First-principles data

Formula; Space group; Method; Result
monoclinic Ce2Y3PuS6; No. 12; r2SCAN; "sizes of spin moments (with spin-orbit coupling, Ce) 0.97 μB; sizes of spin moments (with spin-orbit coupling, Pu) 4.84 μB; net spin moment (with spin-orbit coupling) 7.65 μB per formula unit"
Ce3Os4Ge13; P42mc; r2SCAN; sizes of spin moments (with spin-orbit coupling, Ce) 0.56 μB
orthorhombic FePt6Zn5; No. 71; r2SCAN; sizes of spin moments (with spin-orbit coupling, Fe) 3.43 μB
cubic Rb2UNbO6; No. 225; r2SCAN+U; sizes of spin moments (with spin-orbit coupling, U) 0.85 μB